{"compound": "KGa(CO3)2", "space_group": "R-3, no. 148", "method": "r²SCAN", "n(K 3p) per atom summed over filled states": 6.0, "K 3p-band center vs. VBM (occupied states) [eV]": -10.97, "n(Ga 4s) per atom summed over filled states": 0.5, "Ga 4s-band center vs. VBM (occupied states) [eV]": -7.85, "n(Ga 4p) per atom summed over filled states": 0.9, "Ga 4p-band center vs. VBM (occupied states) [eV]": -6.10}
{"compound": "Pd4InGe", "space_group": "Pnma, no. 62", "method": "r²SCAN", "avg. Bader vol. (Pd) [Å3]": 17.1, "avg. Bader vol. (In) [Å3]": 15.7, "avg. Bader vol. (Ge) [Å3]": 12.3}
{"compound": "Sr2GaVO6", "space_group": "Fm-3m", "method": "r²SCAN", "hull distance [meV atom⁻¹]": 94, "cohesive energy (E_coh) [eV atom⁻¹]": 5.61, "mass density [g cm⁻³]": 5.72}
{"compound": "BaMg6Tl2", "space_group": "P4/mmm, no. 123", "method": "r²SCAN", "electronic DOS at the Fermi energy [per eV per atom]": 0.40}
{"compound": "C6H5NO5S", "space_group": "P-1, no. 2", "method": "r2SCAN+rVV10", "n(N 2p) per atom summed over filled states": 3.5, "N 2p-band center vs. VBM (occupied states) [eV]": -6.62, "n(S 3p) per atom summed over filled states": 1.5, "S 3p-band center vs. VBM (occupied states) [eV]": -6.42}
{"compound": "CsHfS3", "space_group": "C2/c, no. 15", "method": "r2SCAN+rVV10", "average net Bader charge per Cs atom [e]": 0.82, "average net Bader charge per Hf atom [e]": 2.23, "average net Bader charge per S atom [e]": -1.02}
{"compound": "ScCu4Zn2", "space_group": "I4/mmm", "method": "r²SCAN", "imaginary dielectric function ε_2 (interband only) at 0.5 eV": 97, "imaginary dielectric function ε_2 (interband only) at 0.75 eV": 44, "imaginary dielectric function ε_2 (interband only) at 1 eV": 37, "imaginary dielectric function ε_2 (interband only) at 1.25 eV": 28, "imaginary dielectric function ε_2 (interband only) at 1.5 eV": 19, "imaginary dielectric function ε_2 (interband only) at 2 eV": 13}
{"compound": "PdPt7Bi2P2", "space_group": "I4/mmm, no. 139", "method": "r²SCAN", "n(Pd 4d) per atom summed over filled states": 9.3, "band center ε_4d − E_F of occupied Pd states [eV]": -2.63, "n(Pt 5d) per atom summed over filled states": 8.9, "band center ε_5d − E_F of occupied Pt states [eV]": -3.53, "n(Bi 6s) per atom summed over filled states": 1.9, "band center ε_6s − E_F of occupied Bi states [eV]": -11.02}
{"compound": "Ba3Pd7Ga2", "space_group": "R-3m, no. 166", "method": "r²SCAN", "imaginary dielectric function ε_2 (interband only) at 3 eV": 11, "imaginary dielectric function ε_2 (interband only) at 5 eV": 6.1}
{"compound": "ScTi2ZnC", "space_group": "P4/mmm, no. 123", "method": "r²SCAN", "Sc 3d projected DOS at the Fermi level (states/eV per Sc atom)": 0.41, "Ti 3d projected DOS at the Fermi level (states/eV per Ti atom)": 0.84, "Zn 3d projected DOS at the Fermi level (states/eV per Zn atom)": 0.018, "C 2p projected DOS at the Fermi level (states/eV per C atom)": 0.055}
{"compound": "TlAgFe2I8", "space_group": "C2/m, no. 12", "method": "r2SCAN+U+rVV10", "Weiss temperature θ_W [K]": -113}
{"compound": "ScSI", "space_group": "Pmmn, no. 59", "method": "r2SCAN+rVV10", "m*_e (∥ layers) [mₑ]": 1.5, "density of states effective mass for electrons [mₑ]": 5.6, "CB effective density of states at room temperature [cm⁻³]": 3.3e+20, "gap to the next-higher conduction band [eV]": 0.00, "valence-band hole effective mass [mₑ]": 0.49, "in-plane hole effective mass [mₑ]": 0.37}
{"compound": "ZnNiMoO(PO4)2", "space_group": "Pnma, no. 62", "method": "r2SCAN+U", "computed VBM–CBM gap [eV]": 1.68}
{"compound": "NaLiNpO4", "space_group": "Imma, no. 74", "method": "r²SCAN", "ΔH_f [eV atom⁻¹]": -2.69}
{"compound": "Y2MgIr4Si3", "space_group": "P-4m2, no. 115", "method": "r²SCAN", "average volume per atom [A^3/atom]": 17.1}
{"compound": "KAgZnBr4", "space_group": "P21/m, no. 11", "method": "r2SCAN + SOC", "spin-orbit-induced spin splitting in the valence band [meV]": 0.00, "valence-band spin-splitting coefficient α [eV Å]": 0.00, "magnitude of the conduction-band spin splitting [meV]": 0.00, "spin-splitting parameter α of the conduction band [eV Å]": 0.00}
{"compound": "gold trifluoride (AuF3)", "space_group": "P6122, no. 178", "method": "r2SCAN+rVV10", "n(Au 5d) per atom summed over filled states": 8.7, "Au 5d-band center vs. VBM (occupied states) [eV]": -2.79, "n(F 2p) per atom summed over filled states": 5.5, "F 2p-band center vs. VBM (occupied states) [eV]": -3.15}
{"compound": "CoCuGa2", "space_group": "P4/mmm, no. 123", "method": "r²SCAN", "imaginary dielectric function ε_2 (interband only) at 3 eV": 13, "imaginary dielectric function ε_2 (interband only) at 5 eV": 12}
{"compound": "Li3CuNp2Se6", "space_group": "C2/m, no. 12", "method": "r²SCAN", "average volume per atom [A^3/atom]": 22.2}
{"compound": "FeNi4Cu3", "space_group": "I4/mmm, no. 139", "method": "r²SCAN", "Fe–Ni nearest-neighbor distance [Å]": 2.46, "Ni–Cu nearest-neighbor distance [Å]": 2.46}
{"compound": "MgPd3Au", "space_group": "C2/c, no. 15", "method": "r²SCAN", "principal EFG component V_zz at the Mg site [×10²¹ V/m²]": -0.27, "quadrupole asymmetry parameter for magnesium": 0.28, "magnitude of C_Q(Mg) [MHz]": 1.32, "highest-frequency Mg NQR line [MHz]": 0.390}
{"compound": "C24H20N2O12", "space_group": "P-1, no. 2", "method": "r2SCAN+rVV10 shifted to the HSE06 gap", "RI at 589 nm (vibration direction 33° from a)": 1.57, "refractive index n for 589 nm light polarised at 53° to the c axis": 1.90, "refractive index at 589 nm for light polarized at 20° to b": 1.97}
{"compound": "LaRh5P2", "space_group": "Immm, no. 71", "method": "r²SCAN", "imaginary dielectric function ε_2 (interband only) at 3 eV": 15, "imaginary dielectric function ε_2 (interband only) at 5 eV": 7.7}
{"compound": "BiBrCl4", "space_group": "C2/c", "method": "r2SCAN+rVV10", "magnitude of C_Q(Br) [MHz]": 910, "highest-frequency Br NQR line [MHz]": 455}
{"compound": "HfZrInC", "space_group": "P-3m1, no. 164", "method": "r²SCAN", "avg. Bader vol. (Hf) [Å3]": 14.4, "avg. Bader vol. (Zr) [Å3]": 14.5, "avg. Bader vol. (In) [Å3]": 28.5, "avg. Bader vol. (C) [Å3]": 14.6}
{"compound": "La4O4Te3", "space_group": "Amm2, no. 38", "method": "r²SCAN", "hull distance [meV atom⁻¹]": 53, "cohesive energy (E_coh) [eV atom⁻¹]": 6.03, "mass density [g cm⁻³]": 6.43, "E_form (SOC) [eV atom⁻¹]": -2.946}
{"compound": "ErAuSn", "space_group": "P63mc", "method": "r²SCAN", "unscreened plasma energy of the conduction electrons [eV]": 1.74, "minimum Drude plasma frequency over polarization directions [eV]": 1.15, "lowest plasmon energy [eV]": 13.52, "solar absorptance of an opaque sample [%]": 49, "visible transmittance T_vis at a film thickness of 10 nm [%]": 14, "hyperbolic bandwidth [eV]": 0.00}
{"compound": "Cs2AgCrS4", "space_group": "Fddd", "method": "r2SCAN+rVV10", "Cr magnetic moment [μ_B]": 1.20, "S magnetic moment [μ_B]": -0.06}
{"compound": "AmClF2", "space_group": "Cmcm, no. 63", "method": "r²SCAN", "hull distance [meV atom⁻¹]": 0.0, "cohesive energy (E_coh) [eV atom⁻¹]": 4.80, "mass density [g cm⁻³]": 7.50, "E_form (SOC) [eV atom⁻¹]": -3.488}
{"compound": "HfIrPtZn", "space_group": "I-4m2, no. 119", "method": "r²SCAN", "(ρλ)_max (worst transport axis) [×10⁻¹⁶ Ω m²]": 33.1}
{"compound": "La2OS2", "space_group": "Ibam, no. 72", "method": "r2SCAN shifted to the HSE06 gap", "n_∞": 2.39, "optical permittivity ε_opt": 5.69, "refractive index n (λ = 589 nm)": 2.51, "optical anisotropy Δn in the long-wavelength limit": 0.088, "Δn at 589 nm": 0.105, "lowest photon energy with direct absorption coefficient α_dir ≥ 1 μm⁻¹ [eV]": 2.96}
{"compound": "ZnCoO(PO4)", "space_group": "P-1, no. 2", "method": "r2SCAN+U", "energy offset ΔE to the next same-spin valence band [eV]": 0.01}